DFT results

Crystal  Space group  Case  Theory  Remark  Mean electron mass [m_e]
Cd<sub>6</sub>S<sub>5</sub>Se  Cm  -  r2SCAN meta-GGA  -  0.14
ordered Cd<sub>0.75</sub>Zn<sub>0.25</sub>Se<sub>0.75</sub>Te<sub>0.25</sub>  Cm  -  DFT-LDA  doubtful: the gap is so narrow that the bands may be inverted  0.04
SrMgZn<sub>2</sub>F<sub>8</sub>  Cmmm  -  r²SCAN+D3(BJ)  -  0.53
ZrSe2  P63mc  sheet, 4 layers  TASK  -  0.43
ordered Cs<sub>0.5</sub>Rb<sub>0.5</sub>AuO  Immm  -  r2SCAN meta-GGA  -  0.35
TiP<sub>2</sub>O<sub>6</sub>F<sub>2</sub>  P-3  -  LDA+U  doubtful  1.86
MgZrIrAl  F-43m  -  HSE06 hybrid DFT  -  1.13
NaBaSrO<sub>6</sub>I  F-43m  -  LDA (VWN)  -  0.47
Sr<sub>2</sub>CdO<sub>3</sub>  Immm  -  HSE06 hybrid DFT  -  0.34
BaMg<sub>2</sub>Ti<sub>2</sub>O<sub>7</sub>  Cmm2  -  r2SCAN meta-GGA  doubtful  1.28
In5GaSe3S3  Cm  sheet, 2 layers  r²SCAN+D3(BJ)-ATM  -  0.21
ordered CaLi<sub>4</sub>As<sub>1.5</sub>P<sub>0.5</sub>  Pm  -  LMBJ  doubtful  0.49
ordered Cs<sub>0.4</sub>Li<sub>0.6</sub>At  C2/m  -  TASK  -  0.31
Bi4Se4I3Cl  Pm  -  WC  -  0.35
K3In2Br5  I4/mmm  -  r²SCAN+SOC  -  0.38
Rb2Au2SeTe  Amm2  -  DFT-LDA  -  0.53
Ca4GeTe5  I4  -  r2SCAN meta-GGA  doubtful  0.43
ordered Mg<sub>0.5</sub>Cd<sub>0.25</sub>Hg<sub>0.25</sub>Se  Cm  -  DFT (PBEsol)  -  0.07
ThNAt  P4/nmm  sheet, 1 layer  HSE06+D3(BJ)  -  0.47
CsCaSbBr<sub>6</sub>  P312  -  HISS  -  1.12
Ca<sub>6</sub>SnSiNF  F-43m  -  r²SCAN+SOC  -  0.08
Ba3Be3AsP2H3  R3  -  r2SCAN meta-GGA  -  0.85
Hg<sub>2</sub>ZnS<sub>3</sub>  Cmc2<sub>1</sub>  -  DFT (PBEsol)  doubtful: the gap is so narrow that the bands may be inverted  0.04
ordered Mg<sub>0.2</sub>Cd<sub>0.8</sub>S<sub>0.4</sub>Te<sub>0.6</sub>  R3m  -  r2SCAN meta-GGA  -  0.13